DFT results

Within PBEsol, Mg7InCu2Ga2 (space group I212121) (far pair) is found to have an electronic DOS in a window of about ±0.4 eV centered on the Fermi energy of 0.365 states/eV per atom.
The (110) surface of HfCrRuAl (space group F-43m) (15.4 Å film) was studied in PBEsol, where its net magnetic moment μ equals 0.76 μB per atom.
YScSe<sub>2</sub>O<sub>6</sub>F<sub>2</sub> (space group Pm, No. 6) was studied in EV93, where its electron band mass equals 2.30 m_e.
Within HSE06, the (110) surface plane of FeIr<sub>5</sub>In<sub>4</sub> (space group P4/mmm, No. 123) (8.5 Å film) is found to have an electronic DOS in a window of about ±0.2 eV centered on the Fermi energy of 0.369 states/eV per atom, a spin polarisation of the electronic states near the Fermi level of -1.49 % and a maximum local spin moment of 3.630 μ_B.
P substituting for Te (site 2 of 4) in AsTe2 (space group P21) (1 in 24) was studied in HSE06+D3(BJ), where its calculated energy of the lowest unoccupied state relative to the highest occupied state equals 0.000 eV.
Within r²SCAN, the (110) surface plane of CaSc<sub>4</sub>Ni<sub>5</sub> (space group P4/mmm, No. 123) (9.0 Å film) is found to have an electronic DOS in a window of about ±0.2 eV centered on the Fermi energy of 0.620 states/eV per atom.
Within PBEsol, a W substitutional on Bi (site 2 of 2) in monoclinic barium bismuthate (space group C2/m, No. 12) (1 in 6) is found to have an electronic DOS in a window of about ±0.4 eV centered on the Fermi energy of 0.098 states/eV per atom.
Within optB88-vdW, the (110) surface of TaRh4Al5 (space group P4/mmm) (6.2 Å film) is found to have an electronic DOS in a window of about ±0.2 eV centered on the Fermi energy of 0.662 states/eV per atom.
Within r²SCAN, CoNi<sub>5</sub>Al<sub>9</sub> (space group R3, No. 146) is found to have an electronic DOS in a window of about ±0.4 eV centered on the Fermi energy of 0.326 states/eV per atom and an alloy formation enthalpy from the P-3m1 parent compounds Co<sub>2</sub>Al<sub>3</sub> and Ni<sub>2</sub>Al<sub>3</sub> of -5.831 meV per atom.
Within r²SCAN, the (10-10) surface plane of Hf<sub>6</sub>PtP<sub>2</sub> (space group P-62m, No. 189) (19.0 Å film) is found to have a calculated VBM–CBM gap of 0.00 eV.
Within r2SCAN+SOC, a neutral missing Zn atom in LaAgCuZn<sub>3</sub> (space group P-6m2, No. 187) (36-atom cell, from the pure elements) (remark: doubtful: it includes the strain energy of another functional's geometry) is found to have an energy of formation of 1.30 eV.
Within LDA, a neutral H interstitial in LaY<sub>4</sub>Se<sub>5</sub> (space group R-3m, No. 166) (30-atom cell, from the pure elements) (remark: doubtful: it includes the strain energy of another functional's geometry) is found to have an energy of formation of -0.33 eV.
The (11-20) surface plane of InAl<sub>3</sub>As<sub>3</sub>Sb (space group R3m, No. 160) (8.4 Å film) was studied in HSE06, where its EA equals 3.89 eV.
The (10-10) surface plane of ThPtIn (space group P-62m, No. 189) (13.0 Å film) was studied in r²SCAN, where its mean nearest-neighbour distance equals 2.877 Å, its vertical distance between the film's topmost and bottommost nuclei equals 11.56 Å and its minimum atomic pair distance r<sub>min</sub> equals 2.763 Å.
ordered In<sub>0.25</sub>Al<sub>0.75</sub>N (space group R3m, No. 160) was studied in HSE06, where its calculated min. direct gap equals 2.532 eV.
Within BLYP, a neutral Zn-on-Te antisite defect (site 5 of 6) in Cd<sub>4</sub>HgZnTe<sub>6</sub> (space group Cm, No. 8) (36-atom cell) is found to have a calculated maximum gap around the Fermi energy of 0.429 eV and a calculated energy of the lowest unoccupied state relative to the highest occupied state of 0.429 eV.
A two-dimensional (2D) nanosheet of Bi<sub>3</sub>Se<sub>4</sub> (space group R-3m, No. 166) (1 layer) was studied in rev-vdW-DF2, where its electronic DOS in a window of about ±0.2 eV centered on the Fermi energy equals 0.335 states/eV per atom.
Within LDA, a Se substitutional on I (1-fold site) in tellurium tetraiodide (space group P-1, No. 2) (1 in 24) (remark: doubtful: it includes the strain energy of another functional's geometry) is found to have a ΔE<sub>sub</sub> of 1.83 eV.
Within HSE06, ordered In<sub>0.2</sub>Al<sub>0.8</sub>P (space group I-4, No. 82) is found to have a calculated min. direct gap of 2.798 eV and a hole conductivity effective mass (directional harmonic mean) of 0.325 m_e.
Within HSE06, the (110) surface plane of Sc<sub>3</sub>Pt<sub>2</sub>In (space group P4/mmm, No. 123) (9.3 Å film) (remark: doubtful: it includes the strain energy of another functional's geometry) is found to have a surface energy of 1.13 J/m².
Within HSE06, an As substitutional on Se (next to 2 Pb and 3 Sn) in PbSnSSe (space group Cm, No. 8) (1 in 6) (remark: doubtful: it includes the strain energy of another functional's geometry) is found to have a ΔE<sub>sub</sub> of 1.74 eV.
An Ir substitutional on Co (11-fold site) in CaCo<sub>6</sub>As<sub>4</sub> (space group P-6m2, No. 187) (1 in 18) was studied in rVV10, where its electronic DOS in a window of about ±0.4 eV centered on the Fermi energy equals 0.699 states/eV per atom.
A neutral N interstitial in Sc<sub>3</sub>Zn<sub>2</sub>Ga (space group P-3m1, No. 164) (36-atom cell) was studied in PBEsol, where its electronic DOS in a window of about ±0.4 eV centered on the Fermi energy equals 0.683 states/eV per atom.
Within HSE06, the (110) surface plane of K<sub>4</sub>AgCl<sub>5</sub> (space group I4, No. 79) (13.5 Å film) is found to have a surface energy of 0.21 J/m².
Within r²SCAN, ScNiAlO<sub>4</sub> (space group Imma, No. 74) (remark: not the ground state) is found to have a lattice parameter a of 5.841 Å, a cell parameter along the b axis of 6.018 Å and a c-axis lattice parameter of 8.263 Å.
A neutral missing Pt atom (6-fold site) in La<sub>3</sub>Rh<sub>2</sub>Pt<sub>7</sub> (space group C2/m, No. 12) (36-atom cell) was studied in HSE06, where its electronic DOS in a window of about ±0.4 eV centered on the Fermi energy equals 0.528 states/eV per atom.
A Ni substitutional on Ir (site 1 of 3) in Ta<sub>3</sub>Ir<sub>5</sub> (space group Cmmm, No. 65) (1 in 20) was studied in r²SCAN, where its electronic DOS in a window of about ±0.4 eV centered on the Fermi energy equals 0.661 states/eV per atom.
Within PET-OMat-S (machine-learned potential), a Ru substitutional on Rh in TaMn<sub>4</sub>Rh (space group F-43m, No. 216) (1 in 4) is found to have a ΔE<sub>sub</sub> of 0.24 eV.
Within r²SCAN, a neutral Pd-on-Nb antisite defect (site 1 of 2) in Ti<sub>4</sub>Nb<sub>3</sub>Pd (space group Pmmm, No. 47) (32-atom cell, from the pure elements) is found to have an energy of formation of -1.59 eV.
A neutral missing Pd atom in Zr<sub>3</sub>PdZn<sub>2</sub> (space group P4/mmm, No. 123) (24-atom cell, from the pure elements) was studied in r²SCAN, where its energy of formation equals 2.27 eV.
Ta substituting for Y in LaY2In9 (space group P4/mmm) (1 in 4) was studied in HSE06, where its electronic DOS in a window of about ±0.4 eV centered on the Fermi energy equals 0.391 states/eV per atom.
Within HSE06, the (010) surface of LaYFe2CGe2 (space group Cm) (8.0 Å film) is found to have a net magnetic moment μ of 0.59 μB per atom.